Computed values

TaNbN₂ (Pmm2, no. 25); DFT-PBEsol; density of electronic states g(E) within roughly 0.2 eV on either side of the Fermi level 0.066 states/eV per atom; Hill-averaged shear modulus GH 243.1 GPa; VRH-averaged elastic modulus E 592.6 GPa; Poisson's ratio from the Hill-averaged bulk and shear moduli 0.219; polycrystalline longitudinal sound velocity 7.576 km s⁻¹; aggregate shear-wave velocity VS 4.546 km s⁻¹
Fe₂Pt₂Co₃ (I4/mmm, no. 139); DFT-PBEsol; density of electronic states g(E) within roughly 0.2 eV on either side of the Fermi level 1.058 states/eV per atom; spin polarization near the Fermi level -67.85 %; largest single-site spin moment (m_max) 2.790 μ_B
AuAg₃ (P6̄m2, no. 187); LAK; density of electronic states g(E) within roughly 0.2 eV on either side of the Fermi level 0.253 states/eV per atom; avg. Fermi velocity vF 13.88 10⁵ m/s
SnPbGe₂ (Pmm2, no. 25); DFT-PBEsol (remark: doubtful: the k-mesh, or the interpolation on it, may be too coarse); density of electronic states g(E) within roughly 0.2 eV on either side of the Fermi level 0.468 states/eV per atom